With PW91, we obtain for α-Sn (Fd3̄m, #227) a DOS within ~0.2 eV of EF of 0.077 states/eV per atom. With PBE, we obtain for the (0 0 1) FeAgAs surface (P4/nmm, #129) (12.2 Å thick film) (remark: doubtful) a DOS within ~0.2 eV of EF of 0.514 states/eV per atom. With PBE, we obtain for AlGaTaSc (Pmm2, #25) a DOS within ~0.2 eV of EF of 0.634 states/eV per atom and an average Fermi velocity of 3.923 10⁵ m/s. With r2SCAN, we obtain for a (001) film of Cr (about 10 Å thick, with Mn for the outermost Cr) (remark: doubtful) a DOS within ~0.2 eV of EF of 0.288 states/eV per atom, a spin polarisation near the Fermi level of 34.22 % and a max. atomic spin moment ms of 3.751 Bohr magnetons. With LDA, we obtain for the (0 0 1) Nb₅Te₄ surface (I4/m, #87) (5.5 Å thick film) a DOS within ~0.2 eV of EF of 0.763 states/eV per atom. With PBE, we obtain for the (110) surface of Ti (Fm-3m) (8.6 Å film) a DOS within ~0.2 eV of EF of 1.486 states/eV per atom. Calculations on the (1 1 1) face-centered cubic Pd surface (8.9 Å thick film) with PBEsol yield a DOS within ~0.2 eV of EF of 2.209 states/eV per atom. With PBE+D3(BJ), we obtain for a sheet of NbW3S5Se3 (Cm) (2 layers) a DOS within ~0.2 eV of EF of 0.365 states/eV per atom. With PBE, we obtain for the (101̄0) VWN₂ surface (P3̄m1, #164) (7.3 Å thick film) a DOS within ~0.2 eV of EF of 0.664 states/eV per atom. With LDA, we obtain for the (100) surface of HfTiSi2 (Pmn21) (7.4 Å film) a DOS within ~0.2 eV of EF of 0.612 states/eV per atom. With r2SCAN, we obtain for the (1 0 0) V₃B₄ surface (Immm, #71) (7.4 Å thick film) a DOS within ~0.2 eV of EF of 0.387 states/eV per atom. Calculations on a slab model of the (110) surface of RuHf (~9 Å thick, outermost Hf replaced by Zr) with PBEsol yield a DOS within ~0.2 eV of EF of 0.741 states/eV per atom.